{"formula": "MnAl2Si", "sg": "P6_3/mmc, #194", "xc": "r²SCAN", "bulk modulus B [GPa]": 132}
{"formula": "Th3PbC2", "sg": "P6_3/mmc, #194", "xc": "r²SCAN", "calculated density [g/cm3]": 10.82, "formation energy ΔEcp relative to the most competing phases [meV per atom]": -8, "atomization energy per atom [eV atom⁻¹]": 6.48, "electronic DOS g(EF) [per eV per atom]": 0.46}
{"formula": "Fe2Ga3", "sg": "P-3m1, #164", "xc": "r²SCAN", "formation energy per atom [eV atom⁻¹]": -0.10}
{"formula": "Al2Zr5N3", "sg": "R-3m, #166", "case": "(01-12) surface plane", "xc": "r²SCAN", "E_surf [J/m2]": 1.63}
{"formula": "Ca3Pd7B2", "sg": "R-3m, #166", "xc": "r²SCAN", "magnetic moment per atom [μ_B/atom]": 0.00}
{"formula": "TaCu2", "sg": "P6/mmm, #191", "case": "(11-20) surface plane", "xc": "r²SCAN", "work function [eV]": 5.14}
{"formula": "NaCuO2", "sg": "C2/m, #12", "xc": "HSE06", "computed minimum direct band gap [eV]": 2.91}
{"formula": "KNbS2", "sg": "P6_3/mmc, #194", "xc": "r²SCAN", "formation energy per atom [eV atom⁻¹]": -1.39}
{"formula": "chalcopyrite CuGaSe2", "xc": "derived from AFQMC on cohesion (with the RPA's size correction)", "correlation energy contribution to cohesion [eV atom⁻¹]": 1.67}
{"formula": "Li2Mn3F8", "sg": "R-3m, #166", "case": "start: HSE06", "xc": "G0W0@HSE06", "G₀W₀(HSE06) fundamental gap [eV]": 7.28, "spin-conserving Eg^dir (G0W0/HSE06) [eV]": 7.28, "exchange splitting of the conduction band minimum from G0W0 on top of HSE06 [eV]": 0.62, "VBM exchange splitting ΔEex (G₀W₀/HSE06) [eV]": 3.24}
{"formula": "BaSr2MgO4", "sg": "Cmmm, #65", "xc": "r²SCAN", "formation energy per atom [eV atom⁻¹]": -2.71}
{"formula": "ZrNiSb", "sg": "Pnma, #62", "xc": "LDA", "calculated density [g/cm3]": 8.87, "formation energy ΔEcp relative to the most competing phases [meV per atom]": 3, "electronic DOS g(EF) [per eV per atom]": 0.50}
{"formula": "InAl3N4", "sg": "Cm", "xc": "r²SCAN", "volume per atom [A^3/atom]": 11.6}
{"formula": "MnZnGe", "sg": "P4/nmm, #129", "xc": "r²SCAN", "volume per atom [A^3/atom]": 15.5}
{"formula": "SiSb", "sg": "P-6m2, #187", "case": "(0001) surface plane", "xc": "r²SCAN", "E_surf [J/m2]": 0.01}
{"formula": "Sb2TeS2", "sg": "C2/m, #12", "case": "(100) surface plane", "xc": "r²SCAN+rVV10", "VBM depth below vacuum [eV]": 5.38}